DFT results

We ran r²SCAN+rVV10 on a (100)-oriented NiRuSi₂ surface (Pmn2₁) (6.0 Å film) and found that its theoretical band gap is 0.00 eV. We ran PBE0@PBE on a (11-20)-oriented BaMg₂P₂ surface (P-3m1) (11.0 Å film) and found that its theoretical band gap is 2.57 eV. When a nanosheet of CdCl₆Ge is calculated with HSEsol, the theoretical band gap is 4.05 eV. When bulk CSi (beta, F-43m) is measured, the band gap is 2.4 eV. When a (110)-oriented zinc blende CSi surface (4.6 Å film, hydrogen-capped) is calculated with PBE0@PBE, the theoretical band gap is 4.40 eV.